1. Cd₈S₂Se₃Te₃ (Pm): PET-MAD-S 1.6 (machine-learned potential) mean atomic volume 30.2 Å^3/atom
2. PdSeS (Pca21): rVV10 mean atomic volume 21.3 Å^3/atom